Computed values

Crystal	System	Theory	Remark	E_ads of the molecule (negative = bound) [eV]
amorphous SiO2 surface with an OH density of 4.1 nm⁻²	MoO2Cl2 adsorbed on a full inhibitor layer of pinacolborane (bound by HBpin + H* → BC6H12O2* + H2; 2.8 per nm²), A = 1.45 nm² per cell	rev-vdW-DF2//r²SCAN+rVV10	not checked against measurements; one patch of a glass that a learned potential made; the reference layer relaxed to a lower form; the slab has a lower form	-0.38